Simulation summary

When La<sub>2</sub>Ag<sub>2</sub>Ga in C2/m is calculated with r²SCAN, the width of hyperbolic range is 0.00 eV and the mean interband ε2 from 800 to 2500 nm is 40.